Simulation summary

1. fluorite-type silicon dioxide: r2SCAN energy relative to the P3221 phase 1344 meV/atom